Calculated properties

At the r2SCAN meta-GGA level, SrPdSn3 (I4mm, tetragonal) shows a vibrational free energy at 50 K of 18 meV atom⁻¹, a vibrational free energy at 100 K of 11 meV atom⁻¹, a vibrational free energy at 200 K of -19 meV atom⁻¹, a vibrational free energy at 298 K of -60 meV atom⁻¹, a vibrational free energy at 600 K of -230 meV atom⁻¹ and a vibrational free energy at 1000 K of -516 meV atom⁻¹. At the r²SCAN+U level, Ba4FeTi2O10 (Cmce, orthorhombic) (calculated at 300 K) shows a lattice thermal conductivity (k_L) of 1.9 W/m-K, a phonon thermal conductivity of the isotopically pure crystal of 1.9 W/m-K, a lattice thermal conductivity at a crystallite size of 100 nm of 1.6 W/m-K, a lattice thermal diffusivity of 0.83 mm²/s, a C_V of 2.29 MJ/(m³ K) and a heat-capacity-weighted anharmonic linewidth-to-frequency ratio in percent of 2.9. According to r2SCAN meta-GGA, Ga4Al2O9 (P-3c1) has a Ga RMS displacement per axis at 298 K of 0.057 Å, an Al RMS displacement per axis at 298 K of 0.057 Å and an O RMS displacement per axis at 298 K of 0.062 Å. According to r2SCAN meta-GGA, LaY3V4O16 (C222) (at 300 K) has a lattice thermal conductivity κ_L of an individual 100 nm crystallite along the a axis of 5.5 W/m-K, a lattice thermal conductivity κ_L of an individual 100 nm crystallite along the b axis of 3.7 W/m-K and a phonon thermal conductivity in the c direction inside one 100 nm grain of 3.7 W/m-K.